First-principles data

Q: What does DFT (r2SCAN) give for an N dangling bond bonded to two Si, close to the interface of Si₃N₄ on polar Al₀.₂₅Ga₀.₇₅N faces (2.6 Å into amorphous Si₃N₄ from interface 2 (N face, (0001̄), of Al₀.₂₅Ga₀.₇₅N)) (remark: one site in one model; shallow levels aren't counted)?
A: The stable defect charge at EF − EV = 0, with EV that of Al₀.₂₅Ga₀.₇₅N is 1 e and the favored charge state under n-type-limit conditions, EF = EC of Al₀.₂₅Ga₀.₇₅N is -1 e.

Q: What does HISS give for a Ga vacancy near the SiO₂ interface on both polar faces of Al₀.₂₅Ga₀.₇₅N (site 5.8 Å inside Al₀.₂₅Ga₀.₇₅N from interface 1, where the metal face (0001) of Al₀.₂₅Ga₀.₇₅N meets SiO₂, with 4 N nearest neighbours) (remark: one site in one model; shallow levels aren't counted; the defect moves or rebonds away from this site; a broken-symmetry spin state)?
A: The stable defect charge at EF − EV = 0, with EV that of Al₀.₂₅Ga₀.₇₅N is 4 e and the favored charge state under n-type-limit conditions, EF = EC of Al₀.₂₅Ga₀.₇₅N is -3 e.